Computed values

crystal; case; theory; remark; shortest bond from adsorbate N to surface Ti [Å]
MeNH2 adsorbed on bare TiN(100); adsorbed as the whole molecule, 0.86 per square nanometre; RPBE; the program warned about an electronic state; 2.40